| Compound | Symmetry | System | Functional | Work function [eV] |
|---|---|---|---|---|
| Sr2Bi2Ti2OF2 | I4/mmm | (103) surface, ending in half a plane of TiO over Bi | DFT-r2SCAN | 3.1 |
| Ba3In2Al3(10-11) surface | P63/mmc, no. 194 | outermost layer Ba (out of BaAl), subsurface Al (out of BaAl) and Ba | DFT-r2SCAN | 2.5 |
| NiPt4(110) surface | I4/m, no. 87 | outermost layer Ni, subsurface Pt | DFT-r2SCAN | 4.7 |
| MgTi3Zn4 | Pmmm | (010) surface, ending in Ti2Zn2 over MgTiZn2 | DFT-r2SCAN | 4.3 |
| ZrCrP(100) surface | Pnma, no. 62 | outermost layer Zr, subsurface Cr | DFT-r2SCAN | 3.2 |
| AlTi2O5(100) surface | Cmcm, no. 63 | outermost layer AlTi2O5, subsurface AlTi2O5 | DFT-r2SCAN | 3.2 |
| TaCrSi | P-62m | (11-20) surface, ending in 2 Cr over 3 Si | DFT-r2SCAN | 3.9 |
| CuHg2GaTe4(001) surface | I-4, no. 82 | outermost layer 2 Te, subsurface HgGa | r2SCAN+rVV10 | 4.5 |
| CrB-type LaGa(001) surface | - | outermost layer LaGa, subsurface LaGa | DFT-r2SCAN | 2.8 |
| Ni4B3(001) surface | C2/c, no. 15 | outermost layer B, subsurface 2 Ni | DFT-r2SCAN | 5.4 |
| Fe7Si(101) surface | I4/mmm, no. 139 | outermost layer half a plane of Si, subsurface Fe | DFT-r2SCAN | 4.5 |
| Mg2Ga(0001) surface | P-62c, no. 190 | outermost layer half a plane of Ga, subsurface Mg3Ga | DFT-r2SCAN | 3.7 |
| V6C5(0001) surface | P3112, no. 151 | outermost layer 2 C, subsurface 3 V | DFT-r2SCAN | 5.9 |
| Pt5GaP(100) surface | P4/mmm, no. 123 | outermost layer Pt3P, subsurface Pt2Ga | DFT-r2SCAN | 5.4 |
| Sc2CoSi2(010) surface | C2/m, no. 12 | outermost layer Sc2CoSi2, subsurface Sc2CoSi2 | DFT-r2SCAN | 4.0 |
| TaPtTe5(041) surface | Cmcm, no. 63 | outermost layer Te, subsurface Te, PtTe (out of PtTe2), Ta, Te, Te and Te | r2SCAN+rVV10 | 5.0 |
| Sc3MgRh2(101) surface | P4/mmm, no. 123 | outermost layer ScMg, subsurface Sc | DFT-r2SCAN | 3.4 |
| G-phase Ti6Co16Si7(110) surface | - | outermost layer Ti2Co8Si3, subsurface 2 Co | DFT-r2SCAN | 4.5 |
| cubic Laves phase YAl2(111) surface | - | outermost layer half a plane of Y, subsurface Al | DFT-r2SCAN | 3.5 |
| Mg2NiRh5B2(110) surface | P4/mbm, no. 127 | outermost layer 2 Ni, subsurface MgRh2 | DFT-r2SCAN | 4.3 |
| Sc3IrGa2(001) surface | P4/mmm, no. 123 | outermost layer Ga, subsurface Sc and Ga | DFT-r2SCAN | 4.2 |
| ZrIr(001) surface | Cmcm, no. 63 | outermost layer ZrIr, subsurface ZrIr | DFT-r2SCAN | 4.1 |
| TmMnGe(0001) surface | P-62m, no. 189 | outermost layer Mn3Ge2, subsurface Tm3Ge | DFT-r2SCAN | 4.4 |
| Cr3Si-type Nb3Pt(111) surface | - | outermost layer Pt, subsurface 3 Nb | DFT-r2SCAN | 3.9 |
| VPd6In(101) surface | P4/mmm, no. 123 | outermost layer Pd, subsurface VPd | DFT-r2SCAN | 4.3 |
| Zr2Sn(001) surface | Pnma, no. 62 | outermost layer Zr, subsurface Sn | DFT-r2SCAN | 3.2 |
| Mg2InN(10-11) surface | P63/mmc, no. 194 | outermost layer half a plane of N, subsurface In | DFT-r2SCAN | 3.5 |
| WMoFeB2(001) surface | Imm2, no. 44 | outermost layer W, subsurface Mo | DFT-r2SCAN | 4.9 |
| Y2IrPtIn4(100) surface | Amm2, no. 38 | outermost layer half a plane of In, subsurface YPt | DFT-r2SCAN | 4.1 |
| Co2ZnGa(001) surface | I4/mmm, no. 139 | outermost layer half a plane of Co, subsurface ZnGa | DFT-r2SCAN | 4.2 |
| Nb5Ga(110) surface | Cmmm, no. 65 | outermost layer half a plane of Ga, subsurface Nb | DFT-r2SCAN | 4.2 |
| Zr7S12(010) surface | P-1, no. 2 | outermost layer 2 S, subsurface 2 S and 4 Zr | DFT-r2SCAN | 4.7 |